thermal ALD of molybdenum on Mo(110) with Mo(C6H6)(CO)3 as the precursor, followed by HI and then H2, doses: 10 Pa for 2 s then 100 Pa for 10 s then 100 Pa for 10 s, with 5 s purges | a mean-field microkinetic model on optB88-vdW//rev-vdW-DF2 (worse than guessing on published processes) (remark: this model missed its lab check; the model has no sink for the precursor's carbon, so any that stays limits growth; unlimited, CVD-like growth from an endless supply of gas, with solid C favoured; the precursor alone deposits more if its residues can form a compound) | net number of Mo atoms deposited per unit area per cycle at 300 °C 0.19 atoms/nm²